DFT results

PBEsol run on MnCu4Hg5 (space group P4/mmm, tetragonal), +2.4% (001) biaxial strain, out-of-plane dimension fixed finished: electronic density of states near the Fermi level (within about 0.2 eV) = 0.367 states/eV per atom, spin polarization near E_F = -23.53 %, maximum spin magnetic moment on a single atom = 3.810 μB, average in-plane stress (tensile positive) = 4.677 GPa
HSE06+BSE run on CsBrF2 (space group P63/mmc, hexagonal) finished: ground-state direct-exciton binding energy = 4.099 eV, optical gap (lowest bright exciton) = 3.115 eV
SevenNet-l3i5 (machine-learned potential) run on Cd3Zn3TeS3Se2 (space group Cm) finished: formation enthalpy = -0.64 eV per atom
mTASK run on cotunnite HfO2 (space group Pnma), +3% biaxial strain in the (001) plane finished: electron band mass = 0.95 m0
PBEsol run on In3Al2B2N7 (space group I4mm, tetragonal), at a pressure of 3 GPa finished: average volume per atom = 10.0 A^3/atom
HSE06 run on Ca3ZnO (space group Pm-3m) finished: electronic density of states near the Fermi level (within about 0.2 eV) = 0.440 states/eV per atom
HISS run on La3Cu2Sn4 (space group C2/m), +2% biaxial strain in the (100) plane finished: average volume per atom = 27.2 A^3/atom
HSE06 run on ilmenite CdSnO3, uniaxial [1-100] strain of +2.4% finished: calculated minimum direct band gap = 2.803 eV, total energy per atom referenced to zero strain = 4.100 meV atom⁻¹, longitudinal stress in uniaxial tension (+) or compression (−) = 4.211 GPa; vs observed: unstrained CdSnO3 (ilmenite, R-3): band gap = 3.07 eV
r2SCAN+D3(BJ) run on Al2InGaSe2S2 (space group P1, triclinic) finished: hole eff. mass (directional harmonic avg.) = 0.421 m0, energy per atom referenced to the Cm-ordered phase with 0% unlike pairs = -6.175 meV atom⁻¹
B3LYP run on C7H10O5 (space group P1) finished: calculated electronic band gap = 6.91 eV
HSE06+D3(BJ) run on C12H14Cl2N2O8 (space group P-1, triclinic) (remark: doubtful) finished: electron band mass = 2.07 m0
GW (G0W0 from r2SCAN) run on SrLi2S2 (space group I41/amd, tetragonal) finished: calculated minimum direct band gap = 4.768 eV